DFT results

Zr₃Ta₃Mo₂Si₄ (space group Amm2) by DFT-PBEsol → heat of formation -0.58 eV atom⁻¹
Ta₂HfC₃ (space group Immm) by PET-OMAD-S (machine-learned potential) → heat of formation -0.84 eV atom⁻¹